La₃Y₂In (P1̄, #2)
functional: r²SCAN
G: 17.9 GPa
modulus of elasticity: 46.2 GPa
Poisson's ratio σ: 0.29
mass per unit volume: 6.02 g cm⁻³
bulk modulus (K): 36.1 GPa
universal elastic anisotropy (A_U): 0.43

Al4SnS7 (Pmn21)
functional: r²SCAN
G: 19.5 GPa
modulus of elasticity: 46.5 GPa
Poisson's ratio σ: 0.19
mass per unit volume: 2.62 g cm⁻³
bulk modulus (K): 24.9 GPa
universal elastic anisotropy (A_U): 0.37

potassium nickel phosphate (KNiPO₄) (Pna2₁, #33)
functional: r²SCAN+U
G: 29.1 GPa
modulus of elasticity: 74.9 GPa
Poisson's ratio σ: 0.29
mass per unit volume: 3.26 g cm⁻³
bulk modulus (K): 58.8 GPa
universal elastic anisotropy (A_U): 0.29

AlVTe₂O₈ (P2₁/c, #14)
functional: r²SCAN+rVV10
G: 39.6 GPa
modulus of elasticity: 95.8 GPa
Poisson's ratio σ: 0.21
mass per unit volume: 5.04 g cm⁻³
bulk modulus (K): 49.1 GPa
universal elastic anisotropy (A_U): 0.96

LaBiAl2O6 (Imm2)
functional: r²SCAN
G: 110 GPa
modulus of elasticity: 271 GPa
Poisson's ratio σ: 0.23
mass per unit volume: 7.52 g cm⁻³
bulk modulus (K): 165 GPa
universal elastic anisotropy (A_U): 0.68

Ba₄Ir₃TaO₁₂ (R3̄m, #166)
functional: r²SCAN
G: 55.8 GPa
modulus of elasticity: 149 GPa
Poisson's ratio σ: 0.33
mass per unit volume: 9.01 g cm⁻³
bulk modulus (K): 146 GPa
universal elastic anisotropy (A_U): 0.57

Fe2P2O7 (P-1)
functional: r²SCAN+U
G: 51.0 GPa
modulus of elasticity: 133 GPa
Poisson's ratio σ: 0.30
mass per unit volume: 3.85 g cm⁻³
bulk modulus (K): 92.9 GPa
universal elastic anisotropy (A_U): 2.0

lanthanum monogermanide (LaGe) (Cmcm, #63)
functional: r²SCAN
G: 41.2 GPa
modulus of elasticity: 102 GPa
Poisson's ratio σ: 0.24
mass per unit volume: 6.50 g cm⁻³
bulk modulus (K): 66.4 GPa
universal elastic anisotropy (A_U): 0.59

Mg₆ZrBi (Amm2, #38)
functional: r²SCAN
G: 25.3 GPa
modulus of elasticity: 64.7 GPa
Poisson's ratio σ: 0.28
mass per unit volume: 4.03 g cm⁻³
bulk modulus (K): 48.4 GPa
universal elastic anisotropy (A_U): 1.8

Sc₄As₃S (Cmmm, #65)
functional: r²SCAN
G: 65.7 GPa
modulus of elasticity: 160 GPa
Poisson's ratio σ: 0.22
mass per unit volume: 4.57 g cm⁻³
bulk modulus (K): 94.6 GPa
universal elastic anisotropy (A_U): 0.32

W₃MnIr₄ (I4/mmm, #139)
functional: r²SCAN
G: 175 GPa
modulus of elasticity: 444 GPa
Poisson's ratio σ: 0.27
mass per unit volume: 19.6 g cm⁻³
bulk modulus (K): 319 GPa
universal elastic anisotropy (A_U): 0.46

Zr₃Ru₂In (P4/mmm, #123)
functional: r²SCAN
G: 63.7 GPa
modulus of elasticity: 165 GPa
Poisson's ratio σ: 0.30
mass per unit volume: 8.61 g cm⁻³
bulk modulus (K): 132 GPa
universal elastic anisotropy (A_U): 0.84

plutonium(III) oxysulfide (Pu₂O₂S) (P3̄m1, #164)
functional: r²SCAN
G: 52.2 GPa
modulus of elasticity: 134 GPa
Poisson's ratio σ: 0.29
mass per unit volume: 10.2 g cm⁻³
bulk modulus (K): 104 GPa
universal elastic anisotropy (A_U): 0.36
lab value: density = 9.95 g/cm³ (X-ray)

chalcopyrite Ga₂AsP
functional: r²SCAN
G: 52.7 GPa
modulus of elasticity: 130 GPa
Poisson's ratio σ: 0.23
mass per unit volume: 4.75 g cm⁻³
bulk modulus (K): 79.9 GPa
universal elastic anisotropy (A_U): 0.42

LaPSe₄ (P2₁/m, #11)
functional: r²SCAN+rVV10
G: 8.1 GPa
modulus of elasticity: 21.8 GPa
Poisson's ratio σ: 0.34
mass per unit volume: 4.69 g cm⁻³
bulk modulus (K): 18.8 GPa
universal elastic anisotropy (A_U): 4.2

Bi₃CoO₇ (Ama2, #40)
functional: r²SCAN+U
G: 57.0 GPa
modulus of elasticity: 148 GPa
Poisson's ratio σ: 0.30
mass per unit volume: 9.14 g cm⁻³
bulk modulus (K): 123 GPa
universal elastic anisotropy (A_U): 0.30

Cr₂Te₄O₁₁ (P2₁/c, #14)
functional: r²SCAN+U
G: 35.9 GPa
modulus of elasticity: 89.4 GPa
Poisson's ratio σ: 0.25
mass per unit volume: 5.10 g cm⁻³
bulk modulus (K): 57.2 GPa
universal elastic anisotropy (A_U): 0.71

SrY₇ (Fm3̄m, #225)
functional: r²SCAN
G: 22.0 GPa
modulus of elasticity: 54.3 GPa
Poisson's ratio σ: 0.23
mass per unit volume: 4.12 g cm⁻³
bulk modulus (K): 34.1 GPa
universal elastic anisotropy (A_U): 1.3

CsCuC₂ (P4₂/mmc, #131)
functional: r²SCAN
G: 11.9 GPa
modulus of elasticity: 31.6 GPa
Poisson's ratio σ: 0.32
mass per unit volume: 3.27 g cm⁻³
bulk modulus (K): 19.2 GPa
universal elastic anisotropy (A_U): 33

FePt₂Au (R3̄m, #166)
functional: r²SCAN
G: 51.1 GPa
modulus of elasticity: 141 GPa
Poisson's ratio σ: 0.38
mass per unit volume: 17.5 g cm⁻³
bulk modulus (K): 197 GPa
universal elastic anisotropy (A_U): 1.2

BaLu2Si3O10 (P21/m)
functional: r²SCAN
G: 49.8 GPa
modulus of elasticity: 130 GPa
Poisson's ratio σ: 0.30
mass per unit volume: 5.75 g cm⁻³
bulk modulus (K): 107 GPa
universal elastic anisotropy (A_U): 1.2

K₂HfBr₂Cl₄ (C2/m, #12)
functional: r²SCAN+rVV10
G: 4.9 GPa
modulus of elasticity: 13.4 GPa
Poisson's ratio σ: 0.36
mass per unit volume: 3.58 g cm⁻³
bulk modulus (K): 15.9 GPa
universal elastic anisotropy (A_U): 2.1

Ba₃SrS₄ (Cmmm, #65)
functional: r²SCAN+rVV10
G: 28.3 GPa
modulus of elasticity: 71.0 GPa
Poisson's ratio σ: 0.25
mass per unit volume: 4.16 g cm⁻³
bulk modulus (K): 48.2 GPa
universal elastic anisotropy (A_U): 0.87

Y₄Pd₁₂P (Im3̄m, #229)
functional: r²SCAN
G: 38.5 GPa
modulus of elasticity: 106 GPa
Poisson's ratio σ: 0.38
mass per unit volume: 9.47 g cm⁻³
bulk modulus (K): 142 GPa
universal elastic anisotropy (A_U): 0.01